Computed values

crystal & symmetry & system & theory & remark & surface energy σ [J m⁻²] \\
\hline
Ni3Cu2Ga & Cmmm & (010)-oriented surface, t_film = 10.9 Å & BEEF-vdW & doubtful: it includes the strain energy of another functional's geometry & 1.87 \\
ordered Cd0.5Zn0.5S0.75Se0.25 & R3m & (11-20)-oriented surface, t_film = 6.0 Å & r2SCAN meta-GGA & - & 0.47 \\
Sr2FeTaO6 & P21/c & (010)-oriented surface, t_film = 5.6 Å & HSE06 hybrid DFT & not the ground state & 1.00 \\
CaLa2Zn & P4mm & (110) surface, 5.2 Å film & GGA-PBEsol & - & 0.74 \\
BaAu2GaAl & P4/nmm & (100)-oriented surface, t_film = 6.9 Å & HSE06 hybrid DFT & doubtful: it includes the strain energy of another functional's geometry & 0.72 \\
Co2Pt2Cu & Imm2 & (110) surface, 6.4 Å film & EAM (force field) & - & 2.24 \\
RhPt2Cu8 & C2/m & (100)-oriented surface, t_film = 12.7 Å & r2SCAN meta-GGA & - & 2.12 \\
AgAl3 & P4/nmm & (110)-oriented surface, t_film = 6.1 Å & mBEEF & doubtful: it includes the strain energy of another functional's geometry & 1.03 \\
YNi2CuGa4 & R-3m & (11-20)-oriented surface, t_film = 4.1 Å & r2SCAN+rVV10 & - & 1.49 \\
SrRhNiGa2 & I-4m2 & (100) surface, 6.2 Å film & PET-OMat-S (machine-learned potential) & - & 1.03 \\
CrTi2MoN4 & P3m1 & (11-20)-oriented surface, t_film = 7.0 Å & GGA-PBEsol & - & 2.53 \\
TiNbV & P4/nmm & (110) surface, 4.5 Å film & SCAN+rVV10 & doubtful: it includes the strain energy of another functional's geometry & 2.34 \\
V4SbSe8 & F-43m & (001)-oriented surface, t_film = 10.2 Å & optPBE-vdW & doubtful: it includes the strain energy of another functional's geometry & 0.29 \\
Pd4Ag5 & I4/mmm & (001)-oriented surface, t_film = 6.0 Å & DFT-LDA & doubtful: it includes the strain energy of another functional's geometry & 1.78 \\
YAl & Cmcm & (001)-oriented surface, t_film = 6.6 Å & HSE12+SOC & doubtful: it includes the strain energy of another functional's geometry & 1.21 \\
MoAl2 & Cmcm & (001)-oriented surface, t_film = 9.2 Å & r2SCAN+D3(BJ) & - & 2.75 \\
HfTa2MoC3 & R3m & (11-20)-oriented surface, t_film = 6.2 Å & r2SCAN meta-GGA & - & 3.42 \\
CaZnGa3 & I-4m2 & (100)-oriented surface, t_film = 8.3 Å & GGA-PBEsol & - & 0.98 \\
Y2RhAl4Ge2 & I4/mmm & (100) surface, 4.2 Å film & SevenNet-0 (machine-learned potential) & - & 1.13 \\
Ag7Cu3 & P4/mmm & (101)-oriented surface, t_film = 8.4 Å & SOGGA & doubtful: it includes the strain energy of another functional's geometry & 1.45 \\
TiPt & P4/mmm & (110) surface, 9.8 Å film & r2SCAN meta-GGA & - & 2.29 \\
BaAuBiSe3 & P21/m & (010)-oriented surface, t_film = 6.4 Å & SCAN+rVV10 & doubtful: it includes the strain energy of another functional's geometry & 0.53 \\
beta-SrCN2 & R-3m & (11-20) surface, 5.9 Å film & SG4 & doubtful: it includes the strain energy of another functional's geometry & 0.59 \\
ScGaAl2O6 & P-3m1 & (10-10)-oriented surface, t_film = 8.2 Å & PET-MAD-S 1.6 (machine-learned potential) & - & 1.31 \\
Pd6SiSb2 & P-62m & (10-10)-oriented surface, t_film = 12.1 Å & r2SCAN+SOC & doubtful: it includes the strain energy of another functional's geometry & 0.83 \\
Pt3Pd2Cu & P-3m1 & (10-10)-oriented surface, t_film = 9.4 Å & EAM (force field) & - & 2.28 \\
MoNi2 & I4/mmm & (001)-oriented surface, t_film = 21.5 Å & r2SCAN+rVV10 & doubtful: it includes the strain energy of another functional's geometry & 2.72 \\
HfRuSi & Pnma & (100) surface, 12.7 Å film & PET-OMAD-S (machine-learned potential) & - & 2.62 \\
MgAu2AgAl2 & P-3m1 & (10-10)-oriented surface, t_film = 11.6 Å & HSE06 hybrid DFT & doubtful: it includes the strain energy of another functional's geometry & 1.19 \\
La5PtZn4 & P4/mmm & (110)-oriented surface, t_film = 10.4 Å & PET-OMAD-S (machine-learned potential) & doubtful: the cells may differ in a second way, such as a distortion that only some of them made, so their differences needn't come from the stated change & 0.70 \\
TiTaC & P3m1 & (11-20)-oriented surface, t_film = 7.6 Å & WC & doubtful: it includes the strain energy of another functional's geometry & 3.20 \\
CeTiGe & I4/mmm & (100)-oriented surface, t_film = 8.0 Å & GGA-PBEsol & - & 1.55 \\